DFT results

| Crystal | Space group | Case | Functional | Remark | Result | observed |
|---|---|---|---|---|---|---|
| SiC | Cm | - | PBEsol | - | DOS near E_F (about ±0.2 eV) 0.190 states/eV per atom | - |
| rutile-type WO2 | - | (001) biaxial strain, ε = +2.4% | TPSS | doubtful | DOS near E_F (about ±0.2 eV) 0.231 states/eV per atom | - |
| TaNbSe5 | I4mm | - | LDA | - | DOS near E_F (about ±0.2 eV) 0.544 states/eV per atom | - |
| Pt | - | - | TPSS | - | DOS near E_F (about ±0.2 eV) 1.817 states/eV per atom; mean Fermi velocity ⟨v_F⟩ 4.153 10⁵ m/s | - |
| Ir2NiSi6 | I4/mmm | - | optB88-vdW | - | DOS near E_F (about ±0.2 eV) 0.292 states/eV per atom | - |
| CaMnBi2 | I-4m2 | [100] axis strained uniaxially by +4.5% | PBE | doubtful | DOS near E_F (about ±0.2 eV) 0.258 states/eV per atom | - |
| hcp Ge | P6_3/mmc | - | r²SCAN | - | DOS near E_F (about ±0.2 eV) 0.403 states/eV per atom | - |
| AuMnC2O6 | R-3 | - | r²SCAN | - | DOS near E_F (about ±0.2 eV) 0.346 states/eV per atom; spin polarization P close to the Fermi level 100 %; maximum local spin moment 4.003 μB | - |
| Bi3Se4 | R-3m | +1.6% strain along [11-20], no Poisson relaxation | revPBE+D3(BJ) | - | DOS near E_F (about ±0.2 eV) 0.378 states/eV per atom | - |
| SnCuO2 | P4mm | - | PBE+D3(BJ) | - | DOS near E_F (about ±0.2 eV) 0.380 states/eV per atom; mean Fermi velocity ⟨v_F⟩ 3.596 10⁵ m/s | - |
| ZrAl3 | I4/mmm | in the TiAl3 lattice | PBEsol | - | DOS near E_F (about ±0.2 eV) 0.338 states/eV per atom; mean Fermi velocity ⟨v_F⟩ 5.793 10⁵ m/s | - |
| AuAlNI | R3m | - | r²SCAN+D3(BJ) | - | DOS near E_F (about ±0.2 eV) 0.284 states/eV per atom; mean Fermi velocity ⟨v_F⟩ 7.294 10⁵ m/s | - |
| MnVO3 | R-3 | under 1.5 GPa pressure | PBEsol | doubtful | DOS near E_F (about ±0.2 eV) 0.391 states/eV per atom; spin polarization P close to the Fermi level -83.29 % | - |
| BaTaO3 | Pm-3m | -3% (001) biaxial strain, out-of-plane dimension fixed | PBEsol | - | DOS near E_F (about ±0.2 eV) 0.210 states/eV per atom; E(ε) − E(0) 42.15 meV/atom; mean biaxial stress (tension positive) -17.64 GPa | - |
| Ta2F | C2/m | - | PW91 | - | DOS near E_F (about ±0.2 eV) 0.651 states/eV per atom; mean Fermi velocity ⟨v_F⟩ 4.749 10⁵ m/s | - |
| In2NAs | P3m1 | (0001) biaxial strain, ε = -1% | PBE | - | DOS near E_F (about ±0.2 eV) 0.209 states/eV per atom; E(ε) − E(0) 1.871 meV/atom; mean biaxial stress (tension positive) -1.230 GPa | - |
| BeSiP2 | P-6m2 | - | rev-vdW-DF2 | - | DOS near E_F (about ±0.2 eV) 0.457 states/eV per atom; mean Fermi velocity ⟨v_F⟩ 6.452 10⁵ m/s | - |
| HfRhGe | P-62m | -1% uniaxial strain along [0001] | r²SCAN | - | DOS near E_F (about ±0.2 eV) 0.608 states/eV per atom; E(ε) − E(0) 0.635 meV/atom; uniaxial normal stress (compression negative) -1.306 GPa | - |
| HfV4N5 | Immm | in the HfTi4N5 lattice | LDA | - | DOS near E_F (about ±0.2 eV) 0.745 states/eV per atom | - |
| Cu2SbBr | R-3m | - | TPSS | - | DOS near E_F (about ±0.2 eV) 0.334 states/eV per atom; mean Fermi velocity ⟨v_F⟩ 7.036 10⁵ m/s | - |
| Ti3HfCP3 | R3m | -1.5% uniaxial strain along [0001] | PBEsol | - | DOS near E_F (about ±0.2 eV) 0.489 states/eV per atom | - |
| Co3Al5 | Pm | - | PBEsol | - | DOS near E_F (about ±0.2 eV) 0.641 states/eV per atom | - |
| GeSi2C2Sn | Imm2 | (010) biaxial strain, ε = +1.5% | PBE+SOC | - | DOS near E_F (about ±0.2 eV) 0.260 states/eV per atom | - |
| HfZr3Si4 | Pm | shear strain of +1.2% between the [100] and [010] directions | optB88-vdW | - | DOS near E_F (about ±0.2 eV) 0.256 states/eV per atom | - |
| MnFe2Ni3 | P2/m | (001) biaxial strain, ε = +3% | PBE | - | DOS near E_F (about ±0.2 eV) 0.707 states/eV per atom; spin polarization P close to the Fermi level -41.83 %; maximum local spin moment 3.355 μB; E(ε) − E(0) 20.75 meV/atom; mean biaxial stress (tension positive) 8.793 GPa | - |
| Cu3Ag3Sn2 | P4mm | at 5 GPa | PBE | - | DOS near E_F (about ±0.2 eV) 0.294 states/eV per atom | - |
| Sb | P6_3/mmc | - | PBE+D3(BJ) | - | DOS near E_F (about ±0.2 eV) 0.665 states/eV per atom; mean Fermi velocity ⟨v_F⟩ 11.26 10⁵ m/s; total energy with respect to the R-3m structure 218.0 meV/atom | - |
| YPtSn2 | P4/mmm | - | PBEsol | - | DOS near E_F (about ±0.2 eV) 0.497 states/eV per atom | - |
| alpha-BiFeO3 | - | (0001) biaxial strain, ε = -4.5% | PBEsol | not the ground state | DOS near E_F (about ±0.2 eV) 0.556 states/eV per atom; spin polarization P close to the Fermi level -61.90 %; maximum local spin moment 2.829 μB | unstrained BiFeO3 (R3c): ordered moment 3.75 μB (for Fe) |
| ZnSn3 | P6_3/mmc | - | MS2 | - | DOS near E_F (about ±0.2 eV) 0.452 states/eV per atom | - |
| bcc Fe | - | (001) biaxial strain, ε = -3% | PBEsol | - | DOS near E_F (about ±0.2 eV) 0.976 states/eV per atom; mean Fermi velocity ⟨v_F⟩ 3.967 10⁵ m/s; spin polarization P close to the Fermi level 43.98 %; maximum local spin moment 2.173 μB | unstrained Fe (bcc, Im-3m): ordered moment 2.2 μB (for Fe, 0 K, neutron diffraction) |
| ScBN2 | Pmma | on the lattice of AlBN2 | LDA | - | DOS near E_F (about ±0.2 eV) 0.179 states/eV per atom | - |